{"compound": "AuCuCoSn", "space_group": "Pmmm", "method": "DFT (r2SCAN)", "remark": "doubtful: the cells may be in different spin or electronic states, so their differences needn't come from the stated change", "average distance d_avg from Au to the 12 nearest atoms [angstrom]": 2.762}
{"compound": "HfLi2AgAuHg", "space_group": "Pc", "system": "superlattice with 2/2 periodicity", "method": "DFT (r2SCAN)", "average distance d_avg from Au to the 12 nearest atoms [angstrom]": 2.948, "average distance d_avg from Ag to the 12 nearest atoms [angstrom]": 2.975}
{"compound": "Hf2Sc4CuAu", "space_group": "Pmmm", "system": "1 + 1 superlattice", "method": "DFT (r2SCAN)", "average distance d_avg from Au to the 12 nearest atoms [angstrom]": 3.002}
{"compound": "Ru2NiPt8Au", "space_group": "Pmm2", "system": "superlattice with 1/1 periodicity", "method": "DFT-PBEsol", "average distance d_avg from Au to the 12 nearest atoms [angstrom]": 2.807}
{"compound": "Ni3Au", "space_group": "C2/m", "method": "DFT-PBEsol", "average distance d_avg from Au to the 12 nearest atoms [angstrom]": 2.606}